First-principles data

compound, space group, case, method, remark, result
GaFe₂Si, P4/mmm, -, PBEsol, without LO-TO splitting, ω_max(Γ) 366 1/cm
ordered PbZr₀.₅Ti₀.₅O₃, Pmm2, -1.5% biaxial strain parallel to (001), LDA, doubtful, mh* (harmonic average over directions) 0.476 m_0